Calculated properties

1. RuSn2 [I4/mcm], r2SCAN structure: PBEsol + Boltzmann transport with a constant mean free path (remark: not checked against measurements) [ρ(B) − ρ(0)]/ρ(0) (orbital, B ⊥ J, mean of three axes, Bλ = 100 T nm) 2.1 %, [ρ(B) − ρ(0)]/ρ(0) (orbital, B ⊥ J, mean of three axes, Bλ = 1000 T nm) 47 %, longitudinal Lorentz-force magnetoresistance Δρ/ρ0 (three-axis mean, B × mean free path = 100 T nm) 1.8 %, longitudinal Lorentz-force magnetoresistance Δρ/ρ0 (three-axis mean, B × mean free path = 1000 T nm) 26 %
2. MoO(C6H6) adsorbed on Mo(111): RPBE//rev-vdW-DF2 (remark: the same calculation in rev-vdW-DF2 missed its lab check) formation energy (reference phases: Mo(s), CH4(g), H2O(g), H2(g)) 5.23 eV
3. gas-phase dissociation Mg(NEtMe)(OH)⁻ → Mg(NEtMe) + OH⁻: ωB97M-V//ωB97X-D3(BJ) (remark: not checked against measurements) dissociation energy at 0 K 3.27 eV
4. Si-I, silicon–germanium defect pair (Si_{i}–Ge_{Si}), charge +1, spin 1/2, about Cs symmetry, nucleus: Si with 6 Si at 2.41 to 2.53 Å, part of the defect and with the most spin: HSE06 (remark: this charge is never the stable one; the isotropic part lacks core polarization) ²⁹Si A-tensor principal component of least magnitude -46.5 MHz, intermediate-magnitude principal value of the ²⁹Si hyperfine tensor -46.5 MHz, largest-magnitude principal value of the ²⁹Si hyperfine tensor -135 MHz
5. amorphous TiO2 with 4.1 OH per nm², carrying the product of O-H* + MoO2Cl2 → O-MoO2Cl* + HCl, reaction MoO2Cl* + H2 → MoHO2* + HCl, 1.46 nm² cell: r2SCAN+rVV10 (remark: not checked against measurements; one patch of a glass that a learned potential made; the precursor's own reaction is doubtful) activation barrier from the adsorbed state 1.25 eV, ΔETS (vs. separated reactants) 1.20 eV, reaction energy from the separated reactants to the adsorbed products 0.76 eV, reaction energy from the separated reactants to the separated products 1.20 eV, energy of desorption of the volatile product 0.45 eV
6. the aqueous cleavage of the Si-N bond of Si(NH2)2(OH)-NHSiH3 (a cluster model of silicon nitride) by HO2⁻ (keeping its O-O bond), 3 further explicit waters, etchant at 1 mol/L, associative path: ωB97M-V/C-PCM//B3LYP-D4 (remark: this method missed its lab check; ωB97M-V's Si-N barriers are far below those from measured etch rates) largest free energy barrier at 25 °C measured from the reactants or any preceding minimum 59.1 kJ/mol, log10 of the per-bond transition state theory rate in s⁻¹ at 25 °C in 1 M etchant 2.4
7. interstitial H in amorphous Ga-Zn oxide (Ga:Zn = 1:2), mean over samples, Fermi level at the conduction band minimum, against ½H2: HSE06 (remark: a learned potential made the glass; not checked against measurements) formation energy of the energetically most favourable site, charge +1 -0.73 eV, most-stable-site formation energy (charge -1, only hydridic H counted at -1) 0.10 eV
8. interstitial N2 molecule in a-InGaZnO of composition In:Ga:Zn = 2:2:1, at the edge of a void, where it stays intact as N2 at net charge 0, neither N attached to a metal, electron chemical potential at the CBM, N2 gas reservoir: r2SCAN (remark: a learned potential made the glass; not checked against measurements; without dispersion; one site in one model) E_f (q = 0) 1.00 eV
9. isolated neutral S–W diatomic system, lowest electronic state located, positive if the negative end points away from W: scalar-relativistic r2SCAN dipole moment function μ(R) at R = 0.6 Å -2.53 D, dipole moment function μ(R) at R = 0.7 Å -0.33 D, dipole moment function μ(R) at R = 0.8 Å -0.97 D, dipole moment function μ(R) at R = 0.9 Å 0.25 D, dipole moment function μ(R) at R = 1 Å 0.96 D, dipole moment function μ(R) at R = 1.1 Å 0.96 D
10. clean m-HfO2(001), etch step HCl(g) → Cl (on 2 Hf) + H (on 1 O) (HCl splitting its H-Cl bond, starting over Hf and O), lateral cell area of 1.06 nm²: RPBE//r2SCAN+rVV10 (remark: not checked against measurements; other bonds change too; the surface is metastable, as it has a lower form) reaction energy of the same dissociation from separated reactants to the lowest-energy product found (bonding may differ from the equation) -2.05 eV
11. pristine Cu(111), C atom (in C5CrO5; bonded to O and Cr, and to Cu of the surface; one of 4 alike) of reacted Cr(CO)6 (split into C5CrO5 (on Cu) and CO (on Cu)), surface coverage 1.14 nm⁻²: r2SCAN+rVV10 (remark: other products may be lower) length of the C–O bond 1.16 Å, length of the C–Cr bond 1.92 Å, d(C–Cu_surf) 2.30 Å, height above the topmost non-hydrogen atom of the adsorbate-free surface 2.4 Å
12. an isolated pair of neutral Li and Al atoms, lowest electronic state found, relative to the separate atoms: scalar-relativistic r2SCAN (remark: not checked against measurements) energy relative to the separated atoms at R = 1.2 Å 8.252 eV, energy relative to the separated atoms at R = 1.3 Å 6.080 eV, energy relative to the separated atoms at R = 1.4 Å 4.443 eV, energy relative to the separated atoms at R = 1.5 Å 3.180 eV, energy relative to the separated atoms at R = 1.6 Å 2.201 eV, energy relative to the separated atoms at R = 1.8 Å 0.882 eV
13. TaAl3 [I4/mmm], Ta lattice sites left vacant at random, 6.2 point defects per 100 sites of the D0₂₂ lattice, corresponding to 25% of the tantalum sites: r2SCAN on PBEsol geometries N(EF) 0.25 states/(eV atom)
14. gaseous Ge(vinyl)2, name: divinylgermanium: ωB97M-V//ωB97X-D3(BJ) E(cation, optimized) − E(cation, neutral geometry) -0.49 eV, energy of the optimised anion relative to the vertically formed anion -0.09 eV
15. wurtzite AlN with Zn on 16.7% of the cation sites and V on 8.33% of the cation sites, stress-free, one quasi-random Al36Zn8V4N48 cell: LDA (remark: the gap is narrow, which makes responses unsure) √(C33^D/ρ) 9.50 km/s
16. O_i point defect near the interface of a-SiO2 on a-InGaZnO4, InGaZnO4 (amorphous), 6.2 Å in from interface 2, first coordination shell 1 In + 1 O + 1 Zn at defect charge +2 vs. 2 Ga + 1 In + 1 Zn at -2: HSE06 (remark: one site in one model) total spin moment in charge state -1 1 μB, length of the shortest bond formed by the O atom, with Ga, charge state -1 1.796 Å, IAO partial charge on O (charge state -1) -0.76 e, largest atomic Hirshfeld spin population, on O, charge state -1 0.55 μB
17. heterostructure of monolayer MoS2 on polar monolayer CuGaP2Se6, (2×2) on (1×1), polar sheet strained to be commensurate, its out-of-plane polarisation away from the MoS2 stacked on its non-Cu side: optB86b-vdW (remark: not checked against measurements) valence-band maximum (VBM) vs. vacuum above the slab -5.872 eV, E_CBM − E_vac (top side) -4.964 eV
18. AlB2-type TaB2 [P6/mmm]: PBEsol + Boltzmann transport (remark: the same calculation in r2SCAN missed its lab check) ρa(673 K), phonon-limited 25.0 μΩ·cm, electrical resistivity due to phonon scattering at 673 K, current along c 24.1 μΩ·cm, phonon-limited electrical resistivity at 673 K, averaged over directions 24.7 μΩ·cm
19. 4H-SiC [P63mc], nitrogen in an interstitial position (N_{i}), N↑ − N↓ equivalent to 0 μB at q = +1 and 1 μB at q = 0: HSE06 (remark: such energies were too low in their lab check) vertical emission energy for radiative electron capture at charge state +1 1.69 eV, vertical photoionisation energy for electron release from charge state 0 2.62 eV, Eem for hole capture at q = 0 (vertical, if radiative) 0.52 eV, vertical valence-band-to-defect transition energy, initial charge +1 1.45 eV
20. the gas-phase dissociation GaMe2(OCH2CF3)⁺ → GaMe2 + OCH2CF3⁺ (rearranged): ωB97M-V//ωB97X-D3(BJ) (remark: not checked against measurements) dissociation energy at 0 K 3.00 eV
21. breaking of the germanium-germanium bond in GeH2F-GeH3 (a molecular model of germanium) by the OH⁻ ion in water, 3 additional explicit water molecules, 1 M etchant, associative mechanism: ωB97M-V/SMD//B3LYP-D4 (remark: this method missed its lab check; no saddle was found, so a constrained structure stands in for it; in ωB97M-V/SMD it lies below a neighboring minimum, so is no barrier from that side) ΔG‡(TS1) vs. separated reactants (Ge–O formation, 25 °C) 30.2 kJ/mol
22. an adlayer of atomic F on Al/Ni-terminated NiAl(110), 0.94 nm² cell: r2SCAN+rVV10//rev-vdW-DF2 (remark: not checked against measurements; the surface itself rearranges; lies above a mixture of thinner and denser layers in rev-vdW-DF2; may be far too high, as forms that rebuild the surface were set aside) adlayer formation energy per adsorbate at 14.9/nm², with gas-phase F2 as the reference state -3.98 eV
23. reaction cyclo[C(CCH2)CCHCHCH]* → cyclo[CCCHCHCH]* + CH2C* on Ru/Si-terminated CsCl-type RuSi(110): r2SCAN+rVV10//rev-vdW-DF2 (remark: the same calculation in rev-vdW-DF2 missed its lab check) activation barrier relative to the adsorbed reactant 1.79 eV
24. substitutional Ru at a top-layer Co site of the Co/Si-terminated CoSi2(110) surface: rev-vdW-DF2 Ru z-coordinate relative to the top atoms of the clean slab (positive towards vacuum) 0.20 Å, off-centre displacement of the ruthenium atom 0.20 Å, shortest d(Ru–Si) 2.41 Å, partial charge on Ru from Bader analysis -1.07 e, maximal displacement magnitude among host atoms 0.10 Å
25. gaseous Ge(NCO)3, name: tris(isocyanato)germanium: ωB97M-V//ωB97X-D3(BJ) (remark: not checked against measurements) adiabatic electron affinity Eea 4.00 eV
26. amorphous SiO2 surface bearing 4.1 OH groups per nm², reaction [C4H7O2]* + Ru(EtCp)2 → EtCp* + [C4H7O2]Ru(EtCp) (Ru(EtCp)2 = bis(ethylcyclopentadienyl)ruthenium) at a full inhibitor layer of butanoic acid (bound by nPrCOOH + OH* → C4H7O2* + H2O; 3.4 per nm²), 10 Pa gas pressure, 1.45 nm² cell: transition-state theory on rev-vdW-DF2//r2SCAN+rVV10 (remark: not checked against measurements; a higher saddle may lie on the way; from a constrained structure, not a true saddle; one patch of a glass that a learned potential made; the slab has a lower form; with estimated vibrations) lg(k/s⁻¹) for the reaction starting from the adsorbed state, 250 °C -27.6
27. supported Pt_3 cluster on bare GaN(10-10), most favorable adsorption geometry found, cluster unreacted with the surface: r2SCAN+rVV10 (remark: this method missed its lab check) energy per atom to break the cluster up completely into isolated adatoms on the surface 0.54 eV, energy required to detach a single atom from the cluster onto the bare surface as an isolated adatom 0.99 eV, energy per atom relative to the bulk metal 1.49 eV, Eb/n relative to isolated gas-phase atoms (positive = bound) 4.62 eV
28. porous organosilicate glass (SiCOH) with two methyl groups to three Si (modelled as Si27C18O45H54), reaction Si-CH3 + NH3 → Si-NH2 + CH4 of one molecule with one Si-CH3 bond, at one 1.84 Å bond picked as typical, with the attacked Si bonded to 3 O and 1 C, and the leaving C to 3 H and 1 Si at angles of 111°, 111° and 112° to the bond: r2SCAN+rVV10 (remark: this method missed its lab check on reaction energies; the glass is a bond-switching model) ΔEr (free gas + empty glass → reacted glass + free gaseous byproduct, < 0 if favorable) -0.68 eV
29. beta-Si3N4, hydrogen in an interstitial position (H_{i}), lowest-energy configuration for each charge state: r2SCAN (remark: not checked against measurements) lowest eigenvalue of the elastic dipole tensor in charge state +1, with the Fermi level at the VBM (positive for lattice expansion) 1.5 eV, P2 (principal elastic dipole components ordered P1 ≤ P2 ≤ P3, positive = expansive), q = +1, EF = E_VBM 4.0 eV, highest principal component of the elastic dipole tensor, P_max (charge state +1, Fermi level at the valence band maximum, positive for expansion of the host) 4.0 eV
30. the gas-phase reaction HfCp2Cl2 + Si(OH)(NH2)3 → Hf(OSi(NH2)3)CpCl2 + CpH, second reactant: a molecular model of a silanol on nitride; surface modeled: silicon nitride: PW6B95-D3(BJ)//ωB97X-D3(BJ) (remark: not checked against measurements; another of the model's groups binds in the highest saddle, which may lie too low) ΔH‡(298 K) relative to separated reactants on the singlet surface 26.5 kJ/mol
31. diamond-cubic Ge (Fd-3m) with 3.12% of its atoms replaced by Sb (1.4×10²¹ cm⁻³), neutral dopants on a regular lattice, r2SCAN cell of the dopant-free crystal, SOC off, L valley used for the CBM: HSE06 on r2SCAN geometries (remark: this method missed its lab check) BM shift (undoped host, RBA, same electron density n) 0.596 eV, m*_opt (undoped host, rigid bands, same electron concentration) 0.203 mₑ, unscreened plasma energy Ep for an equal density of conduction electrons in the frozen band structure of the undoped crystal 3.05 eV
32. Ti(NH)F2* → Ti(HF)NF* on N/Ti-terminated TiN(100): rev-vdW-DF2 N-H bond length in the transition state (breaking bond) 3.27 Å, r(F···H) of the newly forming bond in the transition structure 0.94 Å, ν‡ (magnitude of the imaginary frequency, fixed slab) 175 cm-1, total net Bader charge of the adsorbed species in the TS geometry -0.35 e, ZPE correction to Ea,fwd -0.02 eV